{"formula": "YSb3Se6", "sg": "Pmn21", "xc": "r2SCAN with the gap of HSE06, with independent particles", "highest principal refractive index n_max (1310 nm)": 3.65}